Calculated properties

formula & case & method & remark & E(neutral) − E(anion) with both at the neutral equilibrium geometry [eV] & adiabatic electron affinity (EA_a) [eV] \\
\hline
gaseous Mo(acac)3 & name: tris(acetylacetonato)molybdenum & PBE0-D3(BJ)//ωB97X-D3(BJ) & not checked against measurements; this method's vertical and adiabatic electronic energies are in an impossible order, so at least one is poor & 0.59 & 0.59 \\